Calculated properties

H in a subsurface interstitial site below the N-terminated (10-11) face of TaN in the ε phase, H coverage 9.5 atoms/nm² (8 per cell), most weakly bound atom at its most stable site 2.15–4.3 Å below the surface, the rest staying adsorbed / RPBE on rescaled rev-vdW-DF2 geometries (remark: the same calculation in rev-vdW-DF2 missed its lab check on pure metals) / energy relative to H on the surface 0.91 eV
subsurface interstitial H under the Ni/Si-terminated NiSi(010) surface, axes b < a < c, the most weakly bound atom of an adsorbed layer of 10.4 H atoms/nm² (6 per cell), with the others left on the surface, most stable site 2.15 to 4.3 Å deep / BEEF-vdW on rescaled rev-vdW-DF2 geometries (remark: the same calculation in rev-vdW-DF2 missed its lab check on pure metals) / energy relative to H on the surface 0.99 eV
subsurface interstitial H under the Si-terminated TaSi2(10-12) surface, the most weakly bound atom of an adsorbed layer of 9.8 H atoms/nm² (10 per cell), with the others left on the surface, most stable site up to 2.15 Å deep / r2SCAN+rVV10 on rescaled rev-vdW-DF2 geometries (remark: the same calculation in rev-vdW-DF2 missed its lab check on pure metals; metastable, as a structure with another adatom moved lies lower; reference state: metastable, as a structure with another adatom moved lies lower) / energy relative to H on the surface 1.04 eV
interstitial hydrogen under the surface of ferromagnetic nickel(111), H coverage 14.7 atoms/nm² (7 per cell), most weakly bound atom at its most stable site 2.15–4.3 Å below the surface, the rest staying adsorbed / rev-vdW-DF2 (remark: this method missed its lab check on pure metals) / energy relative to H on the surface 0.61 eV
subsurface interstitial H under the Cu(100) surface, the most weakly bound atom of an adsorbed layer of 15.4 H atoms/nm² (9 per cell), with the others left on the surface, most stable site up to 2.15 Å deep / r2SCAN+rVV10 on rescaled rev-vdW-DF2 geometries (remark: the same calculation in rev-vdW-DF2 missed its lab check on pure metals; a host atom moved far off its site; metastable, as a structure with another adatom moved lies lower) / energy relative to H on the surface 0.05 eV